Computed values

## orthorhombic Ti₂TaAl intermetallic (Cmcm)
r2SCAN results
mean interband ε2 from 800 to 2500 nm: 43

## orthorhombic AsBa₂Sb₂ (Immm)
r2SCAN+rVV10 results
mean interband ε2 from 800 to 2500 nm: 12

## orthorhombic Pd₅PtCu₂ intermetallic (Pbam)
r2SCAN results
mean interband ε2 from 800 to 2500 nm: 42

## orthorhombic Ti₄TaB₆ (titanium tantalum boride) (Cmmm)
r2SCAN results
mean interband ε2 from 800 to 2500 nm: 28

## orthorhombic La₃Zn₂Ga₃ intermetallic (Cmcm)
r2SCAN results
mean interband ε2 from 800 to 2500 nm: 38

## monoclinic CoRh₂IrO₈ (cobalt rhodium iridium oxide) (P2/m)
r2SCAN+U results
mean interband ε2 from 800 to 2500 nm: 17

## LaRh2GaSb (P4/nmm)
r2SCAN results
mean interband ε2 from 800 to 2500 nm: 28

## tetragonal BaMg₂AgGe (barium magnesium silver germanide) (I4mm)
r2SCAN results
mean interband ε2 from 800 to 2500 nm: 14